{"compound": "SiH3Cl adsorbed on Si-terminated Mo3Si(110) precovered with 3.7 N(CH3)2 per nm²", "system": "1.35 nm² cell", "method": "rev-vdW-DF2", "remark": "an adsorbed state may be short-lived; the search may have missed a lower arrangement of the layer", "shortest bond from adsorbate Si to surface Mo [Å]": 2.61, "shortest bond from adsorbate Si to surface Si [Å]": 2.63, "shortest bond from adsorbate H to surface Mo [Å]": 1.83, "longest Si-H bond length within the adsorbate [Å]": 1.68, "Si-Cl bond length within the adsorbate [Å]": 2.15}